Simulation summary

Q: What does r²SCAN give for LuZr₄Ga₃ (Cmcm)?
A: The calculated band-gap energy is 0.00 eV.

Q: What does r²SCAN give for NpPt₂Si₂ (P4/nmm)?
A: The calculated band-gap energy is 0.00 eV.

Task: estimate the PBE result for Ta₂ReRuSb₂ (I4̄2d).
Answer: calculated band-gap energy 0.00 eV

Task: estimate the HSE06 result for La₃S₃Cl (R3c).
Answer: calculated band-gap energy 0.00 eV

Q: What does GW (G0W0 from r2SCAN) give for TlLuF₆ (P6̄) (start: r²SCAN)?
A: The calculated band-gap energy is 6.57 eV.

Task: estimate the HSE06 result for Sc₃GaO₆ (Pna2₁).
Answer: calculated band-gap energy 5.89 eV

Q: What does r2SCAN+U+rVV10 give for MnSiO₃ (R3̄)?
A: The calculated band-gap energy is 4.21 eV.

Q: What does r²SCAN give for LaAuTe (Pnma)?
A: The calculated band-gap energy is 0.32 eV.

Task: estimate the r²SCAN result for V₄MnB₂P (I4/mcm).
Answer: calculated band-gap energy 0.00 eV

Q: What does HSE06 give for RbLaGeS₄ (P2₁)?
A: The calculated band-gap energy is 3.40 eV.

Task: estimate the r²SCAN result for CsTlAl₂O₄ (R3).
Answer: calculated band-gap energy 4.26 eV

Task: estimate the r²SCAN result for CsPtBi (P213).
Answer: calculated band-gap energy 0.00 eV

Task: estimate the r²SCAN result for YHg (Pm3̄m).
Answer: calculated band-gap energy 0.00 eV

Task: estimate the HSEsol result for Ag₂PdBr₆ (R3̄).
Answer: calculated band-gap energy 1.41 eV

Q: What does HSE06 give for CuMgTeSe₃ (P2₁)?
A: The calculated band-gap energy is 0.00 eV.

Q: What does r²SCAN give for MgFe₃O₆ (R3)?
A: The calculated band-gap energy is 0.00 eV.

Task: estimate the HSE06 result for LaYBeO₄ (P2₁/c).
Answer: calculated band-gap energy 5.40 eV

Q: What does PBEsol give for U₂VO₇(PO₄) (I4̄m2)?
A: The calculated band-gap energy is 1.98 eV.

Q: What does r2SCAN+rVV10 give for Cs₄CaCdSe₄ (I222)?
A: The calculated band-gap energy is 2.61 eV.

Task: estimate the DD-r2SCANH result for LiAlO2 (P63mc).
Answer: calculated band-gap energy 10.64 eV

Q: What does r²SCAN give for TlSr(NO₂)₃ (Cm)?
A: The calculated band-gap energy is 2.96 eV.

Task: estimate the HSE06 result for RbYTe₂ (R3̄m).
Answer: calculated band-gap energy 2.08 eV

Task: estimate the HSE06 result for Hg₂OI (P2/m).
Answer: calculated band-gap energy 2.35 eV

Task: estimate the r²SCAN result for WC (Pm-3m).
Answer: calculated band-gap energy 0.00 eV
Experiment gives WC (P-6m2) a band gap of 0 eV (a metal, no gap).

Task: estimate the evGW0 result for LiBaP7 (R3m).
Answer: calculated band-gap energy 2.61 eV

Q: What does HSE06 give for Sr₃W₂O₈F₂ (P1̄)?
A: The calculated band-gap energy is 6.14 eV.

Q: What does DD-RSH-CAM with spin-orbit coupling give for LiLuS₂ (R3̄m)?
A: The calculated band-gap energy is 3.45 eV.

Task: estimate the r²SCAN result for ScOs2B2 (Fddd).
Answer: calculated band-gap energy 0.00 eV

Q: What does r2SCAN+U give for MgCo2O3 (P-3m1)?
A: The calculated band-gap energy is 2.87 eV.

Task: estimate the PBE result for InS (C2/c).
Answer: calculated band-gap energy 1.56 eV
In the lab, InS (orthorhombic, Pnnm) shows a band gap of 1.9 eV.

Task: estimate the HSE06 result for HeCoF₃ (I4/mcm).
Answer: calculated band-gap energy 4.07 eV

Task: estimate the HSE06 result for KBiO₂ (I4/mcm).
Answer: calculated band-gap energy 2.25 eV